DFT results

With r2SCAN+U, we obtain for rhombohedral GeVO3 (space group #148) a net moment of 0.00 μB per atom.
Calculations on tetragonal GdAl4 (space group #139) with r2SCAN meta-GGA yield a net moment of 0.00 μB per atom.
With GGA-PBE, we obtain for LaRuAsO (space group P4/nmm) a net moment of 0.00 μB per atom.
Calculations on hexagonal ScPdIn (space group #189) with r2SCAN meta-GGA yield a net moment of 0.00 μB per atom.
With r2SCAN meta-GGA, we obtain for TiVNi6 (space group P63/mmc) a net moment of 0.13 μB per atom.
With r2SCAN meta-GGA, we obtain for hexagonal NiWN2 (space group #194) a net moment of 0.00 μB per atom.
With r2SCAN meta-GGA, we obtain for monoclinic NaBa2InBi4 (space group #8) a net moment of 0.00 μB per atom.
With r2SCAN+rVV10, we obtain for monoclinic LiOsO4 (space group #13) (remark: the magnetic order is undecided) a net moment of 0.01 μB per atom.